Simulation summary

According to DFT-PBE, Pb4HfNbTi2O12 (Amm2) (remark: doubtful: it includes the strain energy of another functional's geometry) has a ΔH_mix relative to Pb2HfTiO6 (Pmm2) and Pb2NbTiO6 (Pmm2) of 13.11 meV atom⁻¹.